1. C3 Ge4 Si2 Sn3 (Cm): DFT (PBEsol) ΔHf 0.40 eV/atom
2. Al1 C1 Ta1 Zr1 (Cm): r2SCAN meta-GGA ΔHf -0.68 eV/atom
3. CdIn3Ga8 (P-4m2): PET-OMat-S (machine-learned potential) ΔHf 0.03 eV/atom
4. CoNiCu10 (C2/m): r2SCAN meta-GGA ΔHf 0.05 eV/atom
5. RbBrCl2 (R-3m): HSE06 hybrid DFT ΔHf -1.08 eV/atom [measured: RbBrCl2 (phase not stated): formation enthalpy = -116.2 kcal/mol, or -1.26 eV/atom (298 K)]
6. ordered In0.8Al0.2Sb (R3m): MACE-MPA-0 (machine-learned potential) ΔHf -0.12 eV/atom
7. Ga1 Ir1 Ru1 V1 (F-43m): DFT (PBEsol) ΔHf -0.42 eV/atom
8. ordered SnS0.25Se0.5Te0.25 (Cmmm): DFT-LDA ΔHf -0.36 eV/atom
9. KInO2 (P63/mmc): DFT (PBEsol) ΔHf -1.67 eV/atom
10. S1 Se1 Sr6 Te4 (C2/m): DFT (PBEsol) ΔHf -1.85 eV/atom
11. CsRb5Au4I2 (C2): MACE-MPA-0 (machine-learned potential) ΔHf -0.73 eV/atom
12. ordered GeS0.5SeTe0.5 (P3m1): r2SCAN meta-GGA (remark: doubtful: it includes the strain energy of another functional's geometry) ΔHf -0.08 eV/atom
13. Bi3 Ga3 Se5 Te1 (Cm): r2SCAN+SOC (remark: doubtful: it includes the strain energy of another functional's geometry) ΔHf -0.26 eV/atom
14. Al2 Se3 (I41md): HSE06 hybrid DFT ΔHf -1.00 eV/atom [measured: Al2 Se3 (phase not stated): formation enthalpy = -135 kcal/mol (298 K)]
15. ordered Mg0.25Hg0.75S0.25Te0.75 (Amm2): optPBE-vdW ΔHf -0.28 eV/atom
16. Ag2 Ba1 Sn3 (P6/mmm): DFT (PBEsol) ΔHf -0.33 eV/atom
17. ordered Cd0.25Hg0.75Te (P-4m2): PBEsol+D3(BJ) ΔHf -0.11 eV/atom
18. Cl6 Cs1 Ge1 K1 (F-43m): DFT (PBEsol) ΔHf -1.47 eV/atom
19. ordered Na0.5Li2.5H2At (C222): OFR2 ΔHf -0.61 eV/atom
20. Ga1 N2 Nb1 (P3m1): RPA@r2SCAN (remark: doubtful: it includes the strain energy of another functional's geometry) ΔHf -0.43 eV/atom
21. Ag2 Mg1 S4 Si1 (I-42m): vdW-DF-C09 ΔHf -0.74 eV/atom
22. Pd1 Pt1 Rh1 Y1 (Pmmm): DFT-LDA ΔHf -0.76 eV/atom
23. In6 Si5 (R-3c): r2SCAN+D3(BJ)-ATM ΔHf 0.23 eV/atom
24. ordered In0.4Al0.6As0.4Sb0.6 (R3m): DFT (PBEsol) ΔHf -0.16 eV/atom